DFT results

r2SCAN predicts that trigonal Ga2Al2PAs3 (No. 156) has an orientationally averaged effective hole mass (harmonic average) of 0.236 m_e. vdW-DF-C09 predicts that BaIrGeO6 (P312) (+2% biaxial strain in the (0001) plane, other dimensions held) has a N(E) within ~0.2 eV of EF of 0.677 states/eV per atom, a degree of spin polarisation around EF of 33.01 % and a largest atomic spin magnetic moment of 0.750 μB. r2SCAN predicts that tetragonal LaCr2Si2 (No. 139) (uniaxial [110] strain of +1.6%) has a net spin moment of 0.00 Bohr magnetons per atom. r2SCAN+D3(BJ) gives orthorhombic ZrMo3S8 (No. 44) ((010)-plane biaxial strain: +2%, cell clamped out of plane) (remark: doubtful: the average over energy may be far from the value at the Fermi level itself, and can even change the other way) a N(E) within ~0.4 eV of EF of 0.283 states/eV per atom. HLE16 gives PbHgS2 (P21/m) a CBM effective mass of 0.25 m_e. r2SCAN gives PtCo2PdNi4 (Pmmm) a N(E) within ~0.2 eV of EF of 1.050 states/eV per atom, a degree of spin polarisation around EF of -73.94 % and a largest atomic spin magnetic moment of 2.063 μB. r2SCAN gives tetragonal Cs2MgSnTe4 (No. 121) (remark: without LO-TO splitting) a highest-frequency Γ mode without LO–TO splitting of 248 1/cm. LDA gives tetragonal MnNi6Zn (No. 123) a N(E) within ~0.2 eV of EF of 1.387 states/eV per atom, a degree of spin polarisation around EF of 11.89 % and a largest atomic spin magnetic moment of 2.389 μB.